DFT results

With r2SCAN meta-GGA, we obtain for CaGa₂N₂P₂Si (Fmm2, orthorhombic) a mean nearest-neighbour (NN) separation for phosphorus of 2.249 Å.
With PET-OMat-S (machine-learned potential), we obtain for Al₄In₃Sb₇ (R3m, rhombohedral) a Voigt–Reuss–Hill shear modulus of 22.21 GPa, a polycrystalline Young's modulus (Hill) of 57.09 GPa, a C11 of 78.15 GPa, a C12 of 30.06 GPa, a C13 of 24.61 GPa and a C33 of 83.91 GPa.
Calculations on Ca2YCu3 (P4/mmm) with MS-B86bl yield a DOS near E_F (about ±0.2 eV) of 0.712 states/eV per atom.
With DFT-LDA, we obtain for CuPd₂Zr (I4/mmm, tetragonal) a ΔE_f of -0.63 eV atom⁻¹.
With DFT-LDA, we obtain for Al2Ga2P2BiSb (Pmm2) an elastic-constant Debye temperature T_D of 314.5 K.
With OFR2, we obtain for NbRhZn (I4mm, tetragonal) a DOS near E_F (about ±0.2 eV) of 0.675 states/eV per atom and an average v_F of 2.852 10⁵ m/s.
With DFT (PBEsol), we obtain for Mg₃Nb₂O₈ (C2/m, monoclinic) a Voigt–Reuss–Hill shear modulus of 53.47 GPa, a polycrystalline Young's modulus (Hill) of 138.5 GPa, a Poisson's ratio ν_H in the Hill approximation of 0.295, a longitudinal sound speed in the polycrystalline material of 6.626 km s⁻¹ and an aggregate shear-wave velocity V_S of 3.572 km s⁻¹.
Calculations on S₂SeZn₃ (R3m, rhombohedral) ((0001)-plane biaxial strain: +4.5%, cell clamped out of plane) with DFT-LDA yield a strain-induced change in total energy of 41.82 meV atom⁻¹ and an average in-plane stress (σ_xx + σ_yy)/2 (tensile > 0) of 6.711 GPa.
Calculations on BaCl₆Cs₂Sr (P4/m, tetragonal) with DFT-LDA (remark: doubtful: it includes the strain energy of another functional's geometry) yield a ΔE_f of -2.45 eV atom⁻¹.
With DFT (PBEsol), we obtain for HgMgS₂ (P3m1, trigonal) (+1.5% strain applied along the [1-100] axis) (remark: without LO-TO splitting) a highest Γ-point phonon frequency of 349 cm-1.
Calculations on cinnabar (HgS) ((11-20)-plane biaxial strain: +1.6%, cell clamped out of plane) with SCAN0 yield a calculated bandgap of 3.27 eV. In the lab, unstrained HgS (P3121) shows a band gap of 2.0 eV (red form).
Calculations on ZrTi3Si4 (Cm) with SG4 yield an atomic volume of 15.3 A^3/atom.